First-principles data

Calculations on Ni₃Pt₅ (Cmmm, orthorhombic) with MACE-MPA-0 (machine-learned potential) yield a lowest ω_opt(Γ) (< 0 if imaginary) of 63.17 cm^-1. With PBE0, we obtain for Zn₄CoY (F4̄3m, cubic) (at 7.5 GPa) a calculated smallest direct gap of 1.306 eV. With DFT (PBEsol), we obtain for Ge₅Si₈C (R3m, rhombohedral) (-1% biaxial strain parallel to (0001)) a cell volume per atom of 19.3 Å^3/atom. Calculations on Ni₄PdMn (F4̄3m, cubic) (all spins aligned parallel) with DFT-LDA yield a density of states within about 0.4 eV of the Fermi energy of 1.467 states/eV per atom and a highest spin magnetic moment among all atomic sites of 3.439 μB. Calculations on Mn2AlSi (I4/mmm) (spins ferromagnetic) with DFT-LDA yield a calculated band gap of 0.00 eV. With DFT (PBEsol), we obtain for Ni₂PtFe₂Mn (P4mm, tetragonal) (remark: doubtful) a cell volume per atom of 11.9 Å^3/atom. With r2SCAN meta-GGA, we obtain for ThTeF₂ (Pmmn, orthorhombic) a θD from the mean sound velocity of 274.6 K. Calculations on Lu3HfN4 (Cmmm) with r2SCAN meta-GGA yield a volumetric mass density of 12.36 g/cc, a mean nearest-neighbour distance of 2.304 Å, an a-axis lattice constant of 6.621 Å, a unit-cell parameter b of 9.342 Å, a unit cell dimension c of 3.300 Å and a ⟨dNN⟩ (Lu site, 6-fold coordination) of 2.358 Å. Calculations on AlGa3S4Br4 (Cm) with HSE06+D3 yield an electron band mass of 0.38 m₀. With DFT (PBEsol), we obtain for SnCd₂GeP₂Sb₂ (C2, monoclinic) a cell volume per atom of 27.8 Å^3/atom. With EAM (force field), we obtain for Ni₃Pt₄Pd₂Fe₃ (P2/m, monoclinic) a K0 of 202 GPa. Calculations on Al₄Nb₂Lu (I4/mmm, tetragonal) with r2SCAN meta-GGA yield a density of states within about 0.2 eV of the Fermi energy of 0.424 states/eV per atom.